rev-vdW-DF2 gives SrO3 (space group P-421m, #113) a V/N of 12 Å³/atom. r2SCAN meta-GGA predicts that Ba2ScIrO6 (space group Fm-3m) has a K_0 of 164 GPa. HSE06 hybrid DFT gives SnAlCuSe4 (space group I-4, #82) an E_f of -0.6 eV per atom. r2SCAN meta-GGA predicts that the Nb4GaSe8 (311) surface (space group F-43m, #216) has a surface energy of 0.5 J/m².